First-principles data

HSE06 predicts that the (110) surface plane of vanadium nickel germanide VNiGe (Pnma, no. 62) (d<sub>slab</sub> = 4.6 Å) has a density of states within about 0.2 eV of the Fermi level of 0.308 states/eV per atom.
r²SCAN+SOC predicts that Ga<sub>Ti</sub> in L12 Rh<sub>3</sub>Ti (1 out of 8) has a density of states within about 0.4 eV of the Fermi level of 0.824 states/eV per atom.
r²SCAN+D3(BJ) gives Ca2Mg3Y (P4/mmm) a calculated band gap of 0.00 eV.
PBEsol gives S<sub>Cl</sub> in LuH<sub>2</sub>O<sub>2</sub>Cl (Pnma, no. 62) (1 out of 8) a substitution energy of 2.91 eV.
WC predicts that V<sub>Ba</sub><sup>0</sup> (site 2 of 2) in barium magnesium iron oxide Ba<sub>3</sub>MgFe<sub>2</sub>O<sub>9</sub> (P-3m1, no. 164) (30-atom simulation cell) (remark: doubtful: the moment doesn't fit the electron count, so bands are partly filled on this k-mesh) has a net spin moment of the cell of 1.07 μB and a largest spin moment on one atom of 2.161 μB.
PBEsol+DMFT predicts that Bi<sub>Pb</sub> in lead iron niobium oxide Pb<sub>2</sub>FeNbO<sub>6</sub> (I4/mmm, no. 139) (1 out of 6) (remark: not the ground state) has a largest lasting moment of a d shell in the paramagnet of 4.704 μB and a largest instantaneous moment of a d shell of 4.732 μB.
HISS predicts that a sheet of cobalt chloride CoCl<sub>3</sub> (C2/m, no. 12) (layer count 3) (remark: doubtful) has a mean electron mass of 4.48 electron masses.
HSE06 predicts that Li<sub>Ag</sub> (next to 4 Ag and 12 Au) in Sr-Au-Ag compound SrAu<sub>8</sub>Ag<sub>3</sub> (Cm, no. 8) (16.7% Li substitution) has a density of states within about 0.4 eV of the Fermi level of 0.237 states/eV per atom.
r2SCAN predicts that an ordered Cd<sub>0.5</sub>Zn<sub>0.5</sub>O(100) slab (Pna2<sub>1</sub>, no. 33) (d<sub>slab</sub> = 8.8 Å) has an electron affinity of 4.79 eV.
SevenNet-l3i5 (machine-learned potential) predicts that Ge<sub>N</sub><sup>0</sup> in antiperovskite Ca<sub>3</sub>GeN (pure-element reservoirs, 35-atom supercell) has a defect formation energy of 3.00 eV.
r²SCAN+SOC predicts that a neutral Ru vacancy (4-fold site) in ScRu6P4 (P-6m2) (33-atom cell) has a density of states within about 0.4 eV of the Fermi level of 0.480 states/eV per atom.
HSEsol gives Hg<sub>3</sub>MgSeTe<sub>3</sub> (Pmm2, no. 25) a mean electron mass of 0.05 electron masses.
r2SCAN gives cubic Pt<sub>3</sub>Zr a density of states within about 0.4 eV of the Fermi level of 0.280 states/eV per atom.
PBEsol gives Y substituting for Ti (15-fold site) in Ti5Ge3 (P63/mcm) (1 in 20) a density of states within about 0.4 eV of the Fermi level of 0.732 states/eV per atom.
r2SCAN gives V<sub>Cd</sub><sup>0</sup> (site 2 of 3) in cadmium mercury zinc selenide Cd<sub>3</sub>HgZn<sub>2</sub>Se<sub>6</sub> (Cm, no. 8) (36-atom simulation cell) a mean outward shift of the defect site's first shell of neighbours of -0.211 Å and a largest shift of a host atom of 0.364 Å.
BEEF-vdW predicts that Y3PS2 (P-3m1) (remark: doubtful: it includes the strain energy of another functional's geometry) has an energy of formation of -1.97 eV per atom.
PET-OMat-S (machine-learned potential) predicts that Zr<sub>Ti</sub> in ordered Hf<sub>0.75</sub>Ti<sub>0.25</sub>As (P3m1, no. 156) (1 out of 4) has a substitution energy of -0.38 eV.
PBEsol+U gives the (100) surface plane of calcium copper oxide CaCu<sub>2</sub>O<sub>3</sub> (Pmmn, no. 59) (d<sub>slab</sub> = 8.1 Å) an ionization potential of 4.48 eV.
HSE06 gives the (101) surface plane of Hf-Mn-Pd compound Hf<sub>3</sub>Mn<sub>2</sub>Pd (P4/mmm, no. 123) (d<sub>slab</sub> = 9.0 Å) (remark: doubtful: it includes the strain energy of another functional's geometry) a surface energy of 1.34 J/m².
vdW-DF-C09 predicts that the (11-20) surface plane of Ba-La-Au-Sn compound BaLaAu<sub>2</sub>Sn<sub>2</sub> (P-3m1, no. 164) (d<sub>slab</sub> = 9.6 Å) has a work function of 3.29 eV.
PET-OMAD-S+D3(BJ) (machine-learned potential) predicts that Bi<sub>8</sub>Se<sub>5</sub>Cl (Cm, no. 8) (small pair separation) has an interaction energy of the pair (negative for attraction) of -0.007 eV.
HSE03 predicts that a (11-20) film of magnesium lead sulfide Mg<sub>2</sub>PbS<sub>3</sub> (around 8 Å in thickness, indices relative to the ordered structure's axes, outermost Pb exchanged for Hg) has an ionization potential of 6.30 eV.
r²SCAN+SOC predicts that Ta<sub>Nb</sub> in hafnium niobium antimonide Hf<sub>2</sub>NbSb (P4/mmm, no. 123) (1 out of 8) has a density of states within about 0.4 eV of the Fermi level of 0.624 states/eV per atom.
SOGGA11-X gives Nb<sub>2</sub>TaKRb<sub>2</sub>O<sub>9</sub> (P3m1, no. 156) (remark: doubtful: it includes the strain energy of another functional's geometry) an energy of mixing from Rb2KNb3O9 and Rb2KTa3O9 in the P3m1 structure of 3.713 meV/atom.